crystal; symmetry; functional; result
CaCuSbTe3; P21/m; r2SCAN+rVV10; "computed direct band gap 0.80 eV; computed fundamental gap including spin–orbit effects 0.55 eV"
In₂Mg₄N; I4₁/amd; r²SCAN; "imaginary part of the interband dielectric function at 0.5 eV 9.1; imaginary part of the interband dielectric function at 0.75 eV 18; imaginary part of the interband dielectric function at 1 eV 24; imaginary part of the interband dielectric function at 1.25 eV 26; imaginary part of the interband dielectric function at 1.5 eV 27; imaginary part of the interband dielectric function at 2 eV 23"
AlLaGe; P6₃/mmc; r²SCAN; ΔE_f -0.8 eV atom⁻¹
ZrK₃S₃; C2/m; HSE; computed band gap 0.9 eV